Simulation summary

Formula	Case	Theory	Remark	Average bond length for the stretching mode [angstrom]	Cartesian spring constant between the bonded atoms along the internuclear axis [eV/Å²]
OH-terminated α-cristobalite SiO2(101) with 4.9 single Si-OH groups per nm²	band of the antisymmetric C-H stretch of CH3 bonded to N (the 3rd highest in wavenumber of 3 such; one mode per cell) at the reacting site after the step Hf-O-H* + SiH(NMe2)3 → Hf-O-SiH(NMe2)2* + HNMe2 (earlier: HfCl4 binds at O-H and loses Cl as HCl, then H2O replaces the grafted group's Cl with OH, releasing HCl (three times)), A_cell = 1.6 nm²	r2SCAN+rVV10	the product may have lower forms	1.098	28.3